Calculated properties

DFT (r2SCAN) predicts that a Ga atom (bonded to 4 O; 3.42 Å from the defect) at an O vacancy (charge +2; the missing O was bonded to 1 In, 2 Ga and 1 Zn; nearest metals In at 2.0 Å, Ga at 2.0 Å, Zn at 2.2 Å, Ga at 2.4 Å and Ga at 3.4 Å) in amorphous 2:3:1 indium-gallium-zinc oxide (remark: not checked against measurements; a learned potential made the glass; includes a lasting rearrangement of the glass; without the cell's charged background, about 0.2 eV higher per unit of positive charge; with the core hole its sign may differ) has an initial-state contribution to the Ga 1s binding energy shift from the average over Ga atoms in the defect-free film of -0.42 eV and a ΔE_B(Ga 1s, initial state) with respect to the same site in the defect-free cell of -0.32 eV. r2SCAN+rVV10//rev-vdW-DF2 gives atomic N adsorbed on Ir(111) precovered with 2.9 CH2CHCH2 per nm² (1.03 nm² cell) (remark: the same calculation in rev-vdW-DF2 missed its lab check on clean surfaces) a ΔE_f [NH3(g)/H2(g) reference] of 0.42 eV and a change in adsorption energy relative to the clean surface (positive = weaker binding) of -0.11 eV. DFT (r2SCAN) gives Sb at the Σ13 (431) symmetric tilt grain boundary about [-111] in bcc Mo (1 solute atom per 1.01 nm²) (remark: not checked against measurements) a solute segregation energy at the as-cleaved fracture surface, no redistribution to more stable sites, relative to a substitutional site in bulk Mo (negative means attraction to the surface) of -2.71 eV. binary-encounter-Bethe (BEB) theory on G0W0 levels//ωB97X-D3(BJ) predicts that gaseous SnCl3(OPh) (name: trichloro(phenoxo)tin) (remark: not checked against measurements) has a total electron-impact ionization cross section Q_ion(10 eV) of 0.248 Å², a total electron-impact ionization cross section Q_ion(12 eV) of 0.935 Å², a total electron-impact ionization cross section Q_ion(15 eV) of 3.94 Å², a total electron-impact ionization cross section Q_ion(20 eV) of 10.4 Å², a total electron-impact ionization cross section Q_ion(30 eV) of 19.5 Å² and a total electron-impact ionization cross section Q_ion(50 eV) of 26.8 Å². HSE06 ΔSCF on r2SCAN+rVV10 geometries predicts that an F atom (bonded to C, and to Ti of the surface) of intact adsorbed CHF3 on bare anatase TiO2(101) (coverage 0.86 per nm²) (remark: its lab check passed, but had no case like this) has a BE(F 1s) relative to E_vac of the surface prior to adsorption (single-line experimental calibration) of 693.43 eV. rev-vdW-DF2//r2SCAN+rVV10 predicts that the reaction AlH3* → Al vacancy + AlH3(g) at a top Al atom (originally bonded to 6 F) on 6-coordinate surface site on α-AlF3(01-12) (1.92 nm² supercell) (remark: not checked against measurements) has an etch product desorption energy of 3.87 eV. PBEsol on HSE06 geometries gives a Ga-for-Si substitution adjacent to Cu in an interstitial position in low quartz (silicon(IV) oxide) (charge -1, spin 1/2, about C1 symmetry, nucleus: Si with 4 O at 1.64 to 1.72 Å and 1 Cu at 2.34 Å, 2.34 Å from the atom with the most spin) (remark: this charge is never the stable one; the isotropic part lacks core polarization) an isotropic hyperfine interaction with the ²⁹Si nucleus of -231 MHz and an axial component b of the ²⁹Si hyperfine tensor (A∥ = a + 2b) of -15.4 MHz. DFT (r2SCAN) predicts that a Ga atom (neighbours O at 1.88, 1.93 and 1.94 Å; H at 1.54 Å; nearest metal Ga at 2.76 Å; 1.54 Å from the defect) at an O vacancy holding one H (charge 0; as H on metal; the missing O was bonded to 3 Ga; nearest metals Ga at 1.6 Å, Ga at 1.8 Å, Ga at 2.3 Å, Ga at 3.3 Å and Ga at 3.7 Å) in amorphous Ga2O3 (remark: a learned potential made the glass; this form is never the stable one in HSE06) has an atomic s spin population ρ_s in the PAW sphere of -0.004 electrons, a p component of the local spin magnetization in the PAW sphere of 0.022 electrons and a net spin of d character in the atom's projector augmented-wave sphere of 0.011 electrons.